{"compound": "substitutional Cl on the W sublattice at the (211) twin boundary in C11b WSi2", "system": "most compressed W substitutional site, solute coverage 1/0.85 nm⁻²", "method": "r2SCAN", "remark": "not checked against measurements", "E_seg relative to a substitutional site in bulk WSi2 (negative if bound) [eV]": -1.39}